Computed values

We ran r2SCAN on Ru₃Mn₃NbTa₂Ti₃ (space group Cmm2, no. 35) and found that its mean distance from Ta to its 14 nearest neighbours is 2.832 Å.

When NbTa₂Si (space group Ama2, no. 40) is calculated with r2SCAN, the mean distance from Ta to its 14 nearest neighbours is 2.961 Å.